* rhombohedral CdGaSbTe [R3m], (0001)-plane biaxial strain: +2.25%, cell clamped out of plane: LDA wavenumber of the lowest-lying optical phonon at the Brillouin zone centre (negative if imaginary) 36.69 1/cm
* trigonal V5W4 [P-3m1]: HSE06 average DOS within approximately ±0.2 eV of the Fermi level 0.771 states/eV per atom
* rhombohedral KSeTeY [R3m]: MS2 (remark: doubtful: it includes the strain energy of another functional's geometry) formation energy per atom -1.69 eV/atom
* L12 Ir3Ti [Pm-3m]: BEEF-vdW (remark: without LO-TO splitting) top zone-centre optical mode 202 1/cm
* trigonal H6Rb2Sn [P-3m1], in the K2SnH6 lattice: LDA calculated VBM–CBM gap 0.84 eV
* orthorhombic AgAu3Ta6 [Amm2]: PET-OMat-S (machine-learned potential) volume per atom 17.9 A^3/atom
* monoclinic CaO4Rb2Sn [P2/m]: PBEsol average high-frequency dielectric constant 3.825, direction-averaged n(0) 1.956
* corundum-type V2O3 [R-3c], +0.8% uniaxial strain along [0001]: r2SCAN+rVV10 magnetic moment 0.80 μB/atom
* Pb7SnSe8 [P4/mmm]: r2SCAN (remark: doubtful: the gap is so narrow that the bands may be crossed or inverted) calculated VBM–CBM gap 0.14 eV
* trigonal Al2AsIn2Sb3 [P3m1]: HSE06 calculated lowest direct bandgap 0.220 eV
* RbCd2BO3Br2 [R32]: r2SCAN+D4 wavenumber of the lowest-lying optical phonon at the Brillouin zone centre (negative if imaginary) 19.85 1/cm, average high-frequency dielectric constant 2.549, direction-averaged n(0) 1.597, birefringence Δn (n_e − n_o) 0.037
* rhombohedral C3Nb3Ti [R3m]: MACE-MPA-0 (machine-learned potential) (remark: doubtful: the cell is unstable against strain in DFT) Hill shear modulus 48.87 GPa, isotropic Young's modulus in the Voigt–Reuss–Hill (VRH) scheme 135.8 GPa, elastic stiffness constant C11 432.2 GPa, elastic stiffness constant C12 159.3 GPa, elastic stiffness constant C13 109.5 GPa, elastic stiffness constant C33 276.0 GPa
* rhombohedral CoHfNiSi3 [R3m]: PBEsol compression modulus 170 GPa
* rhombohedral Ag2BaPd [R-3m]: BEEF-vdW resistivity–mean free path product in the basal plane 14.62 10⁻¹⁶ Ω m², ρλ along the c-axis 35.04 10⁻¹⁶ Ω m²
* monoclinic CaN4Sr [C2]: PBEsol compression modulus 70 GPa
* orthorhombic B2NP [Pmn2_1], [010] axis strained by -2.25%, remaining dimensions unchanged: AM05 calculated lowest direct bandgap 0.697 eV
* monoclinic AlAs2Ga2InP2 [P2]: PBEsol highest zone-center phonon frequency of the computed cell 401.3 1/cm, mixing enthalpy with respect to P-42m InGa2AlP4 and P-42m InGa2AlAs4 6.853 meV per atom
* MnFe2Ni [I4/mmm], -1% biaxial strain in the (001) plane: PBEsol+DMFT largest persistent d-electron local moment in the paramagnet 1.584 Bohr magnetons, maximum equal-time d-shell moment 2.539 Bohr magnetons, quasi-particle mass in units of the bare band mass 2.894
* KIn2 [Imma]: PET-OMAD-S (machine-learned potential) (remark: without LO-TO splitting) top zone-centre optical mode 133 1/cm
* orthorhombic BiCoS [Pmn2_1], +2.25% (010) biaxial strain: r2SCAN+SOC average DOS within approximately ±0.2 eV of the Fermi level 0.244 states/eV per atom, energy difference ΔE with respect to the unstrained lattice 10.28 meV per atom, average in-plane normal stress (+ tensile, − compressive) 3.942 GPa
* Ta3NbAs4S4 [Pm]: MACE-MPA-0 (machine-learned potential) formation energy per atom -0.53 eV/atom
* tetragonal Al5As4Sb [I-4m2]: r2SCAN cell parameter a 4.088 Å, lattice parameter c 28.85 Å, theoretical density 3.832 g/cm^3, mean nearest-neighbour (NN) spacing 2.489 Å, minimum first-shell coordination distance d_min of Al 2.473 Å, longest Al bond length in the first coordination shell 2.617 Å
* tetragonal Cu2HfSe4Zn [I-4]: PBEsol formation energy per atom -0.57 eV/atom
* Ni3C [R-3c], +1% uniaxial strain along [11-20]: r2SCAN wavenumber of the lowest-lying optical phonon at the Brillouin zone centre (negative if imaginary) 132.0 1/cm
* Mg2Cd4S3Se3 [P2/m]: r2SCAN formation energy per atom -0.96 eV/atom
* Ta2Co [I4/mcm]: BEEF-vdW average DOS within approximately ±0.2 eV of the Fermi level 0.860 states/eV per atom
* TiAlSb [P4/nmm]: PET-OMat-S (machine-learned potential) elastic stiffness constant C44 44.74 GPa, isotropic Poisson ratio (VRH) 0.301, longitudinal wave velocity of the polycrystalline aggregate 5.054 km s⁻¹, S-wave velocity of the polycrystalline material 2.697 km s⁻¹, Debye characteristic temperature from elastic data 332.1 K
* CaGaH5 [P21]: HSE06 wavenumber of the lowest-lying optical phonon at the Brillouin zone centre (negative if imaginary) 65.36 1/cm
* hexagonal C2CuGaZr4 [P-6m2]: SevenNet-0 (machine-learned potential) volume per atom 16.9 A^3/atom
* C15 NbCr2 [Fd-3m], +1.6% uniaxial strain along [001], other dimensions held: HSE06 calculated VBM–CBM gap 0.00 eV
* CaPd2PSb [I4mm]: MACE-MPA-0 (machine-learned potential) elastic stiffness constant C44 13.49 GPa, isotropic Poisson ratio (VRH) 0.404, longitudinal wave velocity of the polycrystalline aggregate 3.836 km s⁻¹, S-wave velocity of the polycrystalline material 1.542 km s⁻¹, Debye characteristic temperature from elastic data 191.6 K
* tetragonal CaCdGe [P4/nmm]: r2SCAN volume per atom 23.7 A^3/atom